Simulation summary

| formula | symmetry | functional | remark | result |
|---|---|---|---|---|
| AgSbTe | #12 | r²SCAN+rVV10 | - | states at Fermi level with spin-orbit coupling 0.34 per eV per atom |
| intermetallic Sr$_{2}$CaPt$_{7}$Al$_{2}$ | #166 | DFT-r2SCAN | metallic, and in good metals electrons carry most of the heat | bulk over shear modulus 2.29; longitudinal sound speed 4.13 km/s; transverse sound speed 2.17 km/s; mean sound speed 2.43 km/s; Debye temperature 271 K; minimum lattice thermal conductivity 0.66 W/(m K) |
| yttrium scandium oxide Y$_{3}$ScO | #221 | DFT-r2SCAN | - | states at the Fermi level per eV per atom of its element (Y 4d) 0.90; states at the Fermi level per eV per atom of its element (Sc 3d) 1.10; states at the Fermi level per eV per atom of its element (O 2p) 0.040 |
| potassium sodium platinum fluoride KNaPtF$_{6}$ | #149 | r²SCAN shifted to the HSE06 gap | - | onset of direct absorption at 1 per μm 5.18 eV; calculated onset above band gap 0.10 eV; onset of direct absorption at 10 per μm 7.69 eV; direct absorption at 589 nm 0.00 per μm; efficiency of an ideal solar cell 0.5 μm thick by direct absorption 0.0 % |
| C$_{6}$H$_{5}$NO$_{7}$PbS | #2 | r²SCAN+rVV10 | - | electron density of states mass 8.2 m_e; effective density of conduction states at 300 K 5.9e+20 per cm³; distance to the next conduction band 0.04 eV; hole mass 1.9 m_e; hole density of states mass 3.1 m_e; effective density of valence states at 300 K 1.4e+20 per cm³ |
| bismuth gallium oxide Bi$_{3}$GaO$_{6}$ | #36 | r²SCAN shifted to the HSE06 gap | - | onset of direct absorption at 1 per μm 3.92 eV; calculated onset above band gap 0.23 eV; onset of direct absorption at 10 per μm 4.10 eV; direct absorption at 589 nm 0.00 per μm; efficiency of an ideal solar cell 0.5 μm thick by direct absorption 0.1 % |
| Ba$_{3}$SrSb$_{2}$O$_{9}$ | #2 | DFT-r2SCAN | - | elastic constant (C24) 7.3 GPa; elastic constant (C25) 3.0 GPa; elastic constant (C26) -1.2 GPa; elastic constant (C34) -1.0 GPa; elastic constant (C35) -7.2 GPa; elastic constant (C36) 1.8 GPa |
| iron tantalum selenide FeTaSe$_{2}$ | #14 | r²SCAN+rVV10 | - | electrons per atom (filled shells, Fe 3d) 6.7; band centre from the Fermi level (filled shells, Fe 3d) -2.79 eV; electrons per atom (filled shells, Ta 5d) 4.1; band centre from the Fermi level (filled shells, Ta 5d) -3.29 eV; electrons per atom (filled shells, Se 4p) 4.4; band centre from the Fermi level (filled shells, Se 4p) -4.33 eV |
| Ga2Br2Cl | P-1 | r²SCAN+rVV10 shifted to the HSE06 gap | - | calculated onset above band gap 0.25 eV; onset of direct absorption at 10 per μm 2.71 eV; direct absorption at 589 nm 0.00 per μm; efficiency of an ideal solar cell 0.5 μm thick by direct absorption 8.8 % |
| intermetallic ScZrPd$_{2}$Sn$_{2}$ | #160 | DFT-r2SCAN | - | reflectance (450 nm) 51 %; reflectance (550 nm) 45 %; reflectance (633 nm) 42 %; reflectance (650 nm) 43 % |
| potassium tin bromide K$_{2}$SnBr$_{6}$ | #128 | r²SCAN+rVV10 | - | electrons per atom (filled shells, K 3p) 6.0; band centre from the valence band top (filled shells, K 3p) -12.10 eV; electrons per atom (filled shells, Sn 5s) 1.2; band centre from the valence band top (filled shells, Sn 5s) -7.28 eV; electrons per atom (filled shells, Sn 5p) 1.9; electrons per atom (filled shells, Br 4p) 5.4 |
| intermetallic CaPt$_{4}$In$_{6}$ | #187 | DFT-r2SCAN | - | field gradient Vzz (Ca) -1.17 ×10²¹ V/m²; field gradient's asymmetry (Ca) 0.00; quadrupole coupling size (Ca) 1.15 MHz; highest NQR line (Ca) 0.246 MHz |
| inverse trirutile Cr$_{2}$WO$_{6}$ | - | r²SCAN+U | - | electrons per atom (filled shells, Cr 3d) 4.0; band centre from the valence band top (filled shells, Cr 3d) -2.41 eV; electrons per atom (filled shells, W 5d) 2.9; band centre from the valence band top (filled shells, W 5d) -5.42 eV; electrons per atom (filled shells, O 2p) 4.9; band centre from the valence band top (filled shells, O 2p) -3.77 eV |
| BaSrPI | #160 | r²SCAN with spin–orbit coupling | - | valence spin splitting 0.00 meV; conduction spin splitting 0.00 meV |
| La4Ag2Au3 | C2/m | DFT-r2SCAN | - | states at the Fermi level per eV per atom of its element (La 5d) 1.22; states at the Fermi level per eV per atom of its element (La 4f) 0.14; states at the Fermi level per eV per atom of its element (Ag 4d) 0.051; states at the Fermi level per eV per atom of its element (Au 5d) 0.067 |
| Y$_{4}$GeTe$_{2}$S | #10 | r²SCAN+rVV10 | - | field gradient Vzz (Ge) -0.88 ×10²¹ V/m²; field gradient's asymmetry (Ge) 0.55; quadrupole coupling size (Ge) 4.17 MHz; highest NQR line (Ge) 0.678 MHz; field gradient Vzz (S) -0.80 ×10²¹ V/m²; field gradient's asymmetry (S) 0.74 |
| BaSrNi2As4 | Amm2 | DFT-r2SCAN | - | field gradient Vzz (Ba) 1.17 ×10²¹ V/m²; field gradient's asymmetry (Ba) 0.55; quadrupole coupling size (Ba) 6.70 MHz; highest NQR line (Ba) 3.52 MHz; field gradient Vzz (Sr) -0.45 ×10²¹ V/m²; field gradient's asymmetry (Sr) 0.31 |
| Cs$_{2}$NpO$_{2}$F$_{4}$ | #12 | r²SCAN shifted to the HSE06 gap | - | refractive index at 589 nm (at 34° from c) 1.55; refractive index at 589 nm (along b) 1.57; refractive index at 589 nm (at 35° from a) 1.70 |
| Hf4C2BiS | P-6m2 | DFT-r2SCAN | - | colour CIELAB (L*) 79; colour CIELAB (a*) -2; colour CIELAB (b*) 8; colour CIELAB (C*) 8 |
| lead bismuth indium oxide PbBiInO$_{6}$ | #102 | DFT-r2SCAN | - | formation energy -1.19 eV/atom |
| Cu3SbTe4 | I-42m | r²SCAN+rVV10 | - | volume 27.4 Å³/atom |
| molybdenum manganese boride MoMn$_{2}$B$_{4}$ | #71 | DFT-r2SCAN | - | electrons per atom (filled shells, Mo 4d) 5.1; band centre from the Fermi level (filled shells, Mo 4d) -4.67 eV; electrons per atom (filled shells, Mn 3d) 5.8; band centre from the Fermi level (filled shells, Mn 3d) -2.86 eV; electrons per atom (filled shells, B 2p) 2.6; band centre from the Fermi level (filled shells, B 2p) -5.99 eV |
| strontium tin iodide Sr$_{2}$SnI$_{6}$ | #12 | r²SCAN+rVV10 | - | energy above hull 12 meV/atom; cohesive energy 3.24 eV/atom; density 4.43 g/cm³; formation energy with spin-orbit coupling -1.439 eV/atom |
| cesium potassium lanthanum bromide CsK$_{2}$LaBr$_{6}$ | #146 | DFT-HSE06 | - | calculated band gap 5.81 eV |